First-principles data

According to PBEsol, cadmium germanium arsenide (No. 38) has an electronic DOS in a window of about ±0.4 eV centered on the Fermi energy of 0.277 states/eV per atom.